Task: estimate the r2SCAN+rVV10 result for Fm-3m Pt(111) on P3121 Te(10-10) (remark: this method failed a lab check: work of separation).
Answer: work of separation (WoS) 2.01 J/m^2

Q: What does r2SCAN+rVV10 give for monolayer tin selenide/gallium(010) (remark: the sheet didn't stay whole)?
A: The energy per unit area to separate the interface into unrelaxed slabs is 0.933 J/m^2, the height of the monolayer above the substrate surface is 2.56 Å, the contact work function is 4.76 eV and the vacuum level with the sheet relative to that without it is -0.657 eV.